Computed values

Crystal & Case & Method & Remark & Result \\
\hline
wurtzite GaN with 16.7% Lu on the cation sublattice & (0001) epitaxial film, +2% biaxial strain, alloy modeled by one Ga40Lu8N48 SQS & r²SCAN+rVV10 & - & average Born dynamical charge of Ga transverse to the c axis 2.70 e; average Born effective charge of Ga along the c axis 2.79 e; average Born dynamical charge of Lu transverse to the c axis 2.81 e; average Born effective charge of Lu along the c axis 3.32 e; average Born dynamical charge of N transverse to the c axis -2.72 e; average Born effective charge of N along the c axis -2.88 e \\
wurtzite-type GaN with zinc substituted on 12.5% and silicon on 12.5% of the cation sites & 0 GPa, Ga36Zn6Si6N48 quasirandom supercell, single configuration & r²SCAN+rVV10 & - & average Born dynamical charge of Ga transverse to the c axis 2.66 e; average Born effective charge of Ga along the c axis 2.79 e; average Born dynamical charge of Si transverse to the c axis 3.16 e; average Born effective charge of Si along the c axis 3.27 e; average Born dynamical charge of Zn transverse to the c axis 1.88 e; average Born effective charge of Zn along the c axis 2.02 e \\
wurtzite GaN with Sc on 37.5% of the cation sites & stress-free, one quasi-random Ga30Sc18N48 cell & r²SCAN+rVV10 & - & average Born dynamical charge of Ga transverse to the c axis 2.73 e; average Born effective charge of Ga along the c axis 2.82 e; average Born dynamical charge of Sc transverse to the c axis 3.03 e; average Born effective charge of Sc along the c axis 3.29 e; average Born dynamical charge of N transverse to the c axis -2.84 e; average Born effective charge of N along the c axis -3.00 e \\
polar Pca2₁ Hf0.5Zr0.5O2 containing Ga on 12.5% of cation sites together with compensating O-site vacancies on 3.12% of O sites & (001) epitaxial film, +2% biaxial strain, alloy modeled by one Hf14Zr14Ga4O62 SQS & r²SCAN+rVV10 & the polar phase is strongly distorted & Born effective charge Z* of Ga (average) 3.42 e; Born effective charge Z* of Hf (average) 5.15 e; Born effective charge Z* of Zr (average) 5.24 e; Born effective charge Z* of O (average) -2.57 e \\
wurtzite GaN with 8.33% In on the cation sublattice & (0001) epitaxial film, 0% biaxial strain, alloy modeled by one Ga44In4N48 SQS & r²SCAN+rVV10 & - & average Born dynamical charge of Ga transverse to the c axis 2.65 e; average Born effective charge of Ga along the c axis 2.78 e; average Born dynamical charge of In transverse to the c axis 2.75 e; average Born effective charge of In along the c axis 2.91 e; average Born dynamical charge of N transverse to the c axis -2.66 e; average Born effective charge of N along the c axis -2.79 e \\
wurtzite GaN with 33.3% Y on the cation sublattice & 0 GPa, Ga32Y16N48 quasirandom supercell, single configuration & r²SCAN+rVV10 & - & average Born dynamical charge of Ga transverse to the c axis 2.71 e; average Born effective charge of Ga along the c axis 2.77 e; average Born dynamical charge of Y transverse to the c axis 3.19 e; average Born effective charge of Y along the c axis 3.44 e; average Born dynamical charge of N transverse to the c axis -2.87 e; average Born effective charge of N along the c axis -3.00 e \\
monoclinic (P21/c) ZrO2 with Ga on 6.25% of the cation sites and Ta on 6.25% of the cation sites & stress-free, one quasi-random Zr28Ga2Ta2O64 cell & r²SCAN+rVV10 & - & Born effective charge Z* of Ga (average) 3.69 e; Born effective charge Z* of Zr (average) 5.30 e; Born effective charge Z* of Ta (average) 6.34 e; Born effective charge Z* of O (average) -2.63 e \\
wurtzite Ga0.75Sc0.25N with Lu on 4.17% of the cation sites & stress-free, one quasi-random Ga34Sc12Lu2N48 cell & r²SCAN+rVV10 & - & average Born dynamical charge of Ga transverse to the c axis 2.70 e; average Born effective charge of Ga along the c axis 2.78 e; average Born dynamical charge of Sc transverse to the c axis 3.04 e; average Born effective charge of Sc along the c axis 3.32 e; average Born dynamical charge of Lu transverse to the c axis 2.87 e; average Born effective charge of Lu along the c axis 3.19 e \\
tetragonal (P42/nmc) phase of Hf0.5Zr0.5O2 doped with Ga on 6.25% of cation sites, with 1.56% of the O sites vacant for charge compensation & epitaxial constraint: polar phase (001), biaxial strain -2%, orientation of lowest energy for this phase, 1 SQS, Hf15Zr15Ga2O63 & r²SCAN+rVV10 & the tetragonal cell is distorted, and is tetragonal only on average & Born effective charge Z* of Ga (average) 3.29 e; Born effective charge Z* of Hf (average) 5.20 e; Born effective charge Z* of Zr (average) 5.34 e; Born effective charge Z* of O (average) -2.61 e \\
wurtzite GaN with 16.7% Sc on the cation sublattice & (0001) epitaxial film, 0% biaxial strain, alloy modeled by one Ga40Sc8N48 SQS & r²SCAN+rVV10 & - & average Born dynamical charge of Ga transverse to the c axis 2.67 e; average Born effective charge of Ga along the c axis 2.78 e; average Born dynamical charge of Sc transverse to the c axis 3.01 e; average Born effective charge of Sc along the c axis 3.28 e; average Born dynamical charge of N transverse to the c axis -2.72 e; average Born effective charge of N along the c axis -2.86 e \\
tetragonal (P42/nmc) ZrO2 with Ga on 12.5% of the cation sites and compensating vacancies on 3.12% of the O sites & clamped to the polar phase's (111) plane at -2% biaxial strain, in its own lowest orientation, one quasi-random Zr28Ga4O62 cell & r²SCAN+rVV10 & the tetragonal cell is distorted, and is tetragonal only on average & Born effective charge Z* of Ga (average) 3.27 e; Born effective charge Z* of Zr (average) 5.33 e; Born effective charge Z* of O (average) -2.62 e \\
wurtzite GaN with 25% Lu on the cation sublattice & 0 GPa, Ga36Lu12N48 quasirandom supercell, single configuration & r²SCAN+rVV10 & - & average Born dynamical charge of Ga transverse to the c axis 2.70 e; average Born effective charge of Ga along the c axis 2.78 e; average Born dynamical charge of Lu transverse to the c axis 2.84 e; average Born effective charge of Lu along the c axis 3.20 e; average Born dynamical charge of N transverse to the c axis -2.73 e; average Born effective charge of N along the c axis -2.89 e \\